r2SCAN on HSE06 geometries predicts that the point defect Ca_Al in aluminium nitride (charge 0, spin 1/2, about Cs symmetry, nucleus: N with 3 Al at 1.90 to 1.94 Å and 1 Ca at 2.22 Å, with the most spin) has a quadrupole coupling eQVzz/h of ¹⁴N of 4.46 MHz and a net spin on the atom (in its Voronoi cell) of 0.678 electrons.